{"formula": "interstitial H atom in the vicinity of the a-HfO₂/a-In₂O₃ interface", "case": "6.8 Å deep in the amorphous In₂O₃ measured from interface #2, number of bonds: 1 to O for charge +1 e, 2 to In for charge -1 e", "xc": "HSE06", "remark": "one site in one model; one charge is only metastable; its depth differs with its charge; this method missed its lab check", "thermodynamic charge-state transition energy (+1/-1) measured from the valence band top of amorphous In₂O₃ [eV]": 3.86, "E_CBM(a-In₂O₃) − ε(+1/-1) [eV]": -1.82, "thermodynamic charge-state transition energy (+1/-1) measured from the valence band top of amorphous HfO₂ [eV]": 3.97, "E_CBM(a-HfO₂) − ε(+1/-1) [eV]": 1.59}